Simulation summary

## tetragonal Fe7InN2 [#123]
r2SCAN results
remark: doubtful: it includes the strain energy of another functional's geometry
enthalpy of formation: 0.0 eV atom⁻¹

## ZrI2 [P-3m1]
rev-vdW-DF2 results
enthalpy of formation: -1.1 eV atom⁻¹
experiment: ZrI2 (phase not stated): formation enthalpy -259 kJ/mol (298 K)

## orthorhombic B4GaP4Sb [#44]
MACE-MPA-0 (machine-learned potential) results
enthalpy of formation: -0.1 eV atom⁻¹

## hexagonal Pd5Pt [#189]
HSE06 results
enthalpy of formation: 0.0 eV atom⁻¹

## tetragonal Lu4SbSe3 [#139]
r²SCAN+SOC results
enthalpy of formation: -1.6 eV atom⁻¹

## Li3Hg2In3Se8 [P-4]
SCAN results
remark: doubtful: it includes the strain energy of another functional's geometry
enthalpy of formation: -0.8 eV atom⁻¹

## cubic CdCu7 [#225]
r²SCAN-L results
enthalpy of formation: 0.1 eV atom⁻¹

## trigonal Nb2S3Se3W [#156]
r²SCAN-L results
remark: doubtful: it includes the strain energy of another functional's geometry
enthalpy of formation: -0.8 eV atom⁻¹

## orthorhombic BaCaMg4Sb4 [#67]
mBEEF results
remark: doubtful: it includes the strain energy of another functional's geometry
enthalpy of formation: -0.7 eV atom⁻¹

## cubic CCo3Ga [#221]
AM05 results
enthalpy of formation: -0.2 eV atom⁻¹

## tetragonal CrHfPt6 [#123]
PET-OMat-S (machine-learned potential) results
enthalpy of formation: -0.7 eV atom⁻¹

## rhombohedral AsCa2Ni3 [#166]
MS2 results
remark: doubtful: it includes the strain energy of another functional's geometry
enthalpy of formation: -0.3 eV atom⁻¹

## shcherbinaite (divanadium pentoxide)
rVV10 results
enthalpy of formation: -2.4 eV atom⁻¹
experiment: formation enthalpy -370.6 kcal/mol, or -2.296 eV/atom (298.15 K)

## tetragonal Au2In4Sb [#107]
LDA results
remark: doubtful: it includes the strain energy of another functional's geometry
enthalpy of formation: 0.0 eV atom⁻¹

## hexagonal AgAuNa2Se2 [#187]
PBEsol results
enthalpy of formation: -0.5 eV atom⁻¹

## trigonal Cs2F6Fe [#164], FM ordering
PBEsol results
enthalpy of formation: -2.4 eV atom⁻¹

## trigonal S8SnTaW2 [#156]
r²SCAN+D3(BJ) results
enthalpy of formation: -0.8 eV atom⁻¹

## monoclinic AlAsIn2P2 [#8]
HSE06 results
enthalpy of formation: -0.4 eV atom⁻¹

## Mg2Pt9Ir [P4/mmm]
PET-OMat-S (machine-learned potential) results
enthalpy of formation: -0.4 eV atom⁻¹

## tetragonal Ni4Si [#129]
GAM results
remark: doubtful: it includes the strain energy of another functional's geometry
enthalpy of formation: -0.2 eV atom⁻¹

## In7GaAs5Sb3 [R3m]
PBEsol results
enthalpy of formation: -0.1 eV atom⁻¹

## monoclinic Ge4S2SeSn4Te5 [#10]
SCAN results
remark: doubtful: it includes the strain energy of another functional's geometry
enthalpy of formation: -0.1 eV atom⁻¹

## monoclinic MgO4SiZn [#8]
r2SCAN results
enthalpy of formation: -2.4 eV atom⁻¹

## BeZn4Se3Te2 [Imm2]
LAK results
remark: doubtful: it includes the strain energy of another functional's geometry
enthalpy of formation: -0.7 eV atom⁻¹